{"formula": "D03 Mn3Si", "measured": "formation enthalpy -114 kJ/mol (298 K)", "xc": "the RPA on formation and cohesion (on r2SCAN's orbitals)", "remark": "from α-Mn", "E_f (RPA) [eV/atom]": -0.29}
{"formula": "LaTi4Pd2", "sg": "Cmmm, no. 65", "xc": "r2SCAN meta-GGA", "volume [Å³ per atom]": 20}
{"formula": "bismite (Bi2O3)", "measured": "density 9.371 g/cm³ (α (bismite), 298 K, X-ray density), cohesive energy 1735.6 kJ/mol (298.15 K, enthalpy of atomisation at 298 K)", "xc": "r2SCAN meta-GGA", "density ρ [g/cm³]": 9.53, "atomisation energy per atom [eV/atom]": 3.83}
{"formula": "MgTi2Au", "sg": "P21/m, no. 11", "xc": "r2SCAN meta-GGA", "formation energy per atom [eV/atom]": -0.3}
{"formula": "Fe5B12N12Se5", "sg": "P-1", "case": "(001) surface", "xc": "r2SCAN meta-GGA", "surface formation energy [J/m^2]": 0.1}
{"formula": "Li2CdGe", "sg": "P63/mmc, no. 194", "xc": "r2SCAN+D4", "magnetic moment [Bohr magnetons per atom]": 0.0}
{"formula": "FeWCl6", "sg": "Cm, no. 8", "xc": "r2SCAN+U+rVV10", "theoretical E_g [eV]": 1.3}
{"formula": "Sc3Al5O12", "sg": "Ia-3d, no. 230", "xc": "r2SCAN meta-GGA", "magnetic moment [Bohr magnetons per atom]": 0.0}